Calculated properties

When Pt7YSb2P2 in I4/mmm, no. 139 is calculated with DFT-r2SCAN, the Y 4d partial density of states at the Fermi level per eV per Y atom is 0.10, the Pt 5d partial density of states at the Fermi level per eV per Pt atom is 0.19, the Sb 5s partial density of states at the Fermi level per eV per Sb atom is 0.060, the Sb 5p partial density of states at the Fermi level per eV per Sb atom is 0.42 and the P 3p partial density of states at the Fermi level per eV per P atom is 0.34.